We ran HSEsol on intermetallic CoGa₅ [I4/mcm, tetragonal] and found that its density of states within about 0.4 eV of the Fermi level is 0.258 states/eV per atom.

We ran v2-sregTM on Hf₂Ta₂WC₅ (hafnium tantalum tungsten carbide) [R3̄m, rhombohedral] and found that its density of states within about 0.4 eV of the Fermi level is 0.294 states/eV per atom.

We ran HSE06 hybrid DFT on Cd substituting for Zn in CaZnF5 [C2/c] (1 in 4) and found that its density of states within about 0.4 eV of the Fermi level is 0.353 states/eV per atom.

When C_N (site 4 of 4) in TiMo₇N₈ (titanium molybdenum nitride) [P6̄m2, hexagonal] (12.5% C-doped) is calculated with rMS-RPBEl, the density of states within about 0.4 eV of the Fermi level is 0.434 states/eV per atom.

We ran rev-vdW-DF2 on BaFeCoP₂ (barium iron cobalt phosphide) [I4̄m2, tetragonal] and found that its density of states within about 0.4 eV of the Fermi level is 0.577 states/eV per atom.

We ran AM05 on Ir_Co (8-fold site) in intermetallic FeCo₃Al₂ [P4/mmm, tetragonal] (sublattice concentration 1/12) (remark: doubtful: the average over energy may be far from the value at the Fermi level itself, and can even change the other way) and found that its density of states within about 0.4 eV of the Fermi level is 0.512 states/eV per atom and its spin polarisation near the Fermi level is -19.43 %.

When intermetallic Ba₃LaAg₄ [P4/mmm, tetragonal] is calculated with HSE06 hybrid DFT, the density of states within about 0.4 eV of the Fermi level is 0.745 states/eV per atom.

When neutral Hᵢ in intermetallic Ba₈ZnGa₂ [P1̄, triclinic] (supercell size: 33 atoms) is calculated with HSE06 hybrid DFT, the density of states within about 0.4 eV of the Fermi level is 0.776 states/eV per atom.

When intermetallic Ca₃LaAl₈ [R3m, rhombohedral] is calculated with rev-vdW-DF2, the density of states within about 0.4 eV of the Fermi level is 0.533 states/eV per atom.

When a neutral Ag-on-Ni antisite in NiAgAl3 [P3m1] (45-atom cell) is calculated with HSE06 hybrid DFT, the density of states within about 0.4 eV of the Fermi level is 0.184 states/eV per atom.

We ran HSE06 hybrid DFT on Na6CdGe2 [C2/m] and found that its density of states within about 0.4 eV of the Fermi level is 0.096 states/eV per atom.

When Sc6AsS5 [C2/m] is calculated with BEEF-vdW, the density of states within about 0.4 eV of the Fermi level is 0.525 states/eV per atom.

We ran SCAN on Sr_Ca in intermetallic Ca₂Rh₃Pt [R3̄m, rhombohedral] (sublattice concentration 1/8) and found that its density of states within about 0.4 eV of the Fermi level is 0.781 states/eV per atom.

We ran SOGGA11 on ZrPd₉Sb₂ (zirconium palladium antimonide) [P4/mmm, tetragonal] and found that its density of states within about 0.4 eV of the Fermi level is 0.481 states/eV per atom.

When S_P in La₃Rh₉P₂ (lanthanum rhodium phosphide) [P3̄m1, trigonal] (sublattice concentration 1/4) is calculated with OFR2, the density of states within about 0.4 eV of the Fermi level is 0.594 states/eV per atom.

We ran r2SCAN+SOC on La_Zr in Al₄Zr₂C₅ (aluminum zirconium carbide) [R3̄m, rhombohedral] (sublattice concentration 1/8) and found that its density of states within about 0.4 eV of the Fermi level is 0.186 states/eV per atom.